DFT results

vacant Si site near the boundary between Si₄O₅N₂ and a Si(001) substrate, 2.1 Å into the Si from interface 1, at a site bonded to 4 Si by DFT (r2SCAN) (remark: one site in one model; one charge is only metastable; the same calculation in HSE06 missed its lab check) -> thermodynamic charge-state transition energy (+2/+1) from the top of the silicon valence band -0.21 eV, thermodynamic charge-state transition energy (-1/-2) from the top of the silicon valence band 1.15 eV
H_i in the interfacial region of HfSiO₄ on Si(001), 7.6 Å into the amorphous HfSiO4 from interface 2, the lower (001) face of Si against HfSiO4, bonded to 1 O at charge +1, bonded to 1 Si at charge -1 by TASK (remark: one site in one model; one charge is only metastable; the same calculation in HSE06 missed its lab check) -> thermodynamic charge-state transition energy (+1/-1) from the top of the silicon valence band -0.03 eV
SiO₂/Si(111) interface with a nearby oxygen vacancy, 4.5 Å into the amorphous SiO2 from interface 1, at a site bonded to 2 Si by DFT (r2SCAN) (remark: one site in one model; one charge is only metastable; the same calculation in HSE06 missed its lab check) -> thermodynamic charge-state transition energy (+2/+1) from the top of the silicon valence band -0.97 eV, thermodynamic charge-state transition energy (+2/0) from the top of the silicon valence band -1.53 eV, thermodynamic charge-state transition energy (+1/0) from the top of the silicon valence band -2.09 eV
a Si dangling bond (backed by three Si) with B in place of the Si near the interface of HfO2 on Si(001), 0.7 Å into the Si from interface 2, the lower (001) face of Si against HfO2 by hybrid DFT (HSE06) (remark: one site in one model; this method missed its lab check) -> thermodynamic charge-state transition energy (0/-1) from the top of the silicon valence band 0.82 eV
vacant Si site near the boundary between Si₃N₄ and a Si(111) substrate, 0.7 Å into the Si from interface 1, at a site bonded to 1 N + 3 Si by DFT (r2SCAN) (remark: one site in one model; a metastable level in HSE06; a nearby site is lower; a lower state of another sort isn't counted; the defect moves or rebonds away from this site; includes a wider rearrangement of the stack; the same calculation in HSE06 missed its lab check) -> thermodynamic charge-state transition energy (+2/0) from the top of the silicon valence band 0.10 eV
H_i in the interfacial region of Si₂N₂O on Si(001), 1.3 Å into the Si from interface 2, bonded to 2 Si at charge +1, bonded to 1 Si at charge -1 by HISS (remark: one site in one model; the same calculation in HSE06 missed its lab check) -> thermodynamic charge-state transition energy (+1/-1) from the top of the silicon valence band 1.00 eV